Calculated properties

[r2SCAN] orthorhombic Cs₂RbAgTe₂ [No. 63]: density = 4.34 g cm⁻³, decomposition energy (negative if stable) = 50 meV atom⁻¹, cohesive energy per atom = 2.55 eV atom⁻¹
[r²SCAN+rVV10] hexagonal Ba₄OI₃Cl₃ [No. 186]: density = 4.69 g cm⁻³, decomposition energy (negative if stable) = 32 meV atom⁻¹, cohesive energy per atom = 4.48 eV atom⁻¹
[r²SCAN+rVV10] CdSnTeO6 [P312]: density = 6.58 g cm⁻³, decomposition energy (negative if stable) = 32 meV atom⁻¹, cohesive energy per atom = 4.20 eV atom⁻¹
[r²SCAN+rVV10] hexagonal ordered Zr₀.₅Ti₀.₅Te [No. 187]: density = 7.25 g cm⁻³, decomposition energy (negative if stable) = 46 meV atom⁻¹, cohesive energy per atom = 4.85 eV atom⁻¹, DOS at the Fermi level = 0.17 per eV per atom
[r2SCAN] rutile-type silica: density = 4.30 g cm⁻³, decomposition energy (negative if stable) = 154 meV atom⁻¹; vs experimental value: density = 4.29 g/cm³ (stishovite (rutile structure), 298 K)
[r2SCAN] LiCu2VO4 [P-42m]: density = 4.66 g cm⁻³, decomposition energy (negative if stable) = 38 meV atom⁻¹, cohesive energy per atom = 4.92 eV atom⁻¹
[r2SCAN] trigonal Lu₄SnCN₂ [No. 156]: density = 10.64 g cm⁻³, cohesive energy per atom = 6.05 eV atom⁻¹, DOS at the Fermi level = 0.19 per eV per atom
[r2SCAN] rhombohedral MgScAlO₄ [No. 160]: density = 3.54 g cm⁻³, decomposition energy (negative if stable) = 54 meV atom⁻¹, cohesive energy per atom = 6.33 eV atom⁻¹
[r2SCAN] orthorhombic Li₂MoZn₇ [No. 65]: density = 6.76 g cm⁻³, cohesive energy per atom = 2.01 eV atom⁻¹, DOS at the Fermi level = 0.245 per eV per atom
[r2SCAN] ε-ZrH2 [I4/mmm]: density = 5.64 g cm⁻³, decomposition energy (negative if stable) = -58 meV atom⁻¹, DOS at the Fermi level = 0.17 per eV per atom; vs experimental value: density = 5.6 g/cm³ (298 K)
[r2SCAN] cubic ZrIr₃B [No. 221]: density = 15.78 g cm⁻³, decomposition energy (negative if stable) = 193 meV atom⁻¹, cohesive energy per atom = 7.27 eV atom⁻¹, DOS at the Fermi level = 0.07 per eV per atom
[r2SCAN] trigonal LiAlW₂N₄ [No. 164]: density = 10.25 g cm⁻³, cohesive energy per atom = 5.95 eV atom⁻¹
[r2SCAN] YZn4Al4P8 [P3m1]: density = 3.47 g cm⁻³, decomposition energy (negative if stable) = 28 meV atom⁻¹, cohesive energy per atom = 3.69 eV atom⁻¹, DOS at the Fermi level = 0.14 per eV per atom
[r2SCAN] cubic Zr₂ReRh [No. 225]: density = 11.07 g cm⁻³, decomposition energy (negative if stable) = 40 meV atom⁻¹, DOS at the Fermi level = 0.25 per eV per atom
[r2SCAN] orthorhombic cesium stannate [No. 63]: density = 5.60 g cm⁻³, decomposition energy (negative if stable) = -51 meV atom⁻¹, cohesive energy per atom = 3.94 eV atom⁻¹
[r2SCAN] cubic NiZn₃ [No. 225]: density = 8.41 g cm⁻³, cohesive energy per atom = 2.40 eV atom⁻¹, DOS at the Fermi level = 0.31 per eV per atom
[r²SCAN+rVV10] rhombohedral LuScAs₂ [No. 166]: density = 7.16 g cm⁻³, decomposition energy (negative if stable) = 6 meV atom⁻¹, cohesive energy per atom = 5.39 eV atom⁻¹, DOS at the Fermi level = 0.10 per eV per atom
[r2SCAN] Li2BaTiTe4 [I-42m]: density = 4.45 g cm⁻³, decomposition energy (negative if stable) = 73 meV atom⁻¹, cohesive energy per atom = 3.58 eV atom⁻¹
[r²SCAN+rVV10] tetragonal CsCuMgTe₂ [No. 119]: density = 5.12 g cm⁻³, decomposition energy (negative if stable) = 13 meV atom⁻¹, cohesive energy per atom = 3.25 eV atom⁻¹
[r2SCAN] tetragonal V₃P [No. 82]: density = 5.99 g cm⁻³, decomposition energy (negative if stable) = 16 meV atom⁻¹, cohesive energy per atom = 5.07 eV atom⁻¹, DOS at the Fermi level = 0.71 per eV per atom
[r2SCAN] rhombohedral CeZr₂N₄ [No. 166]: density = 6.79 g cm⁻³, decomposition energy (negative if stable) = 41 meV atom⁻¹, cohesive energy per atom = 6.65 eV atom⁻¹
[r2SCAN] hexagonal ordered Li₂BeGe₀.₅Si₀.₅ [No. 187]: density = 2.16 g cm⁻³, decomposition energy (negative if stable) = 0 meV atom⁻¹, cohesive energy per atom = 3.07 eV atom⁻¹, DOS at the Fermi level = 0.09 per eV per atom
[r2SCAN] rhombohedral MgGaF₃ [No. 160]: density = 3.89 g cm⁻³, cohesive energy per atom = 4.32 eV atom⁻¹
[r2SCAN] chalcopyrite ZnGeP2 [I-42d]: density = 4.17 g cm⁻³, decomposition energy (negative if stable) = -42 meV atom⁻¹, cohesive energy per atom = 3.32 eV atom⁻¹; vs experimental value: density = 4.12 g/cm³ (single crystal)